First-principles data

When the gas-phase reaction ScCl3(thf) → ScCl3 + THF (thf: tetrahydrofuran) is calculated with PBE0-D3(BJ), the d(Sc-O) to the leaving ligand in the reactant is 2.106 Å, the total Wiberg-Mayer bond index to the leaving ligand is 0.39, the relaxed force constant of the bond that breaks is 132 N/m, the total Bader charge of the departing ligand in the reactant complex is 0.09 e and the D_e to unrelaxed fragments is 175 kJ mol⁻¹.
When aniline adsorbed on W(110), with half a layer of O in threefold hollows (2×1) (not dissociated, surface concentration 0.88E14 cm-2) is calculated with rev-vdW-DF2 (remark: not checked against measurements), the binding energy to the surface (negative if bound) is -1.19 eV.
When tetragonal (P42/nmc) ZrO2 with La on 6.25% of the cation sites, Ce on 3.12% of the cation sites and compensating vacancies on 1.56% of the O sites (stress-free, one quasi-random Zr29La2CeO63 cell) is calculated with hybrid DFT (HSE06) (remark: not checked against measurements; the tetragonal cell is distorted, and is tetragonal only on average), the shortest cell edge in the pseudocubic setting is 5.135 Å, the length of the middle pseudocubic axis is 5.141 Å and the pseudocubic long-axis length is 5.218 Å.
When dissociative electron attachment to gas-phase B(SiH3)Cl2 producing BCl2⁻ and SiH3 is calculated with B2GP-PLYP-D3(BJ)//ωB97X-D3(BJ) (remark: not checked against measurements), the E_th (thermochemical, 0 K) is 2.39 eV.